Calculated properties

compound; case; functional; remark; reaction energy (each species adsorbed separately) [eV]
the reaction Ru(acac)3* → Ru(acac)2* + acac* on Ru/Si-terminated CsCl-type RuSi(110); acac: acetylacetonate; rev-vdW-DF2; this method puts whole depositions too far uphill; -1.48